Calculated properties

formula, symmetry, method, orbital moment of the most magnetic atom in r2SCAN [μB]
FeCo3Ni3, P63/m, r2SCAN with spin-orbit coupling in second variation, 0.051
L10 CoNi, No. 123, r2SCAN with spin-orbit coupling in second variation, 0.073
Mn4N3, P4/mmm, r2SCAN with spin-orbit coupling in second variation, -0.005
L10 CoPt, P4/mmm, r2SCAN with spin-orbit coupling in second variation, 0.101
CrOF, No. 59, r2SCAN with spin-orbit coupling in second variation, -0.025
Fe7Ga, No. 139, r2SCAN with spin-orbit coupling in second variation, 0.045
FeCo5Ga2, No. 139, r2SCAN with spin-orbit coupling in second variation, 0.042
MnNi6As, No. 225, r2SCAN with spin-orbit coupling in second variation, 0.012
Fe2MnGa, I4/mmm, r2SCAN with spin-orbit coupling in second variation, 0.006
Fe3Ni12Ge, P4/mmm, r2SCAN with spin-orbit coupling in second variation, 0.043
Y3ThFe8, No. 160, r2SCAN with spin-orbit coupling in second variation, 0.041
Tc2FeB2, P4/mbm, r2SCAN with spin-orbit coupling in second variation, 0.064
Fe6CoAl, No. 166, r2SCAN with spin-orbit coupling in second variation, 0.041
filled skutterudite SrFe4Sb12, -, r2SCAN with spin-orbit coupling in second variation, 0.057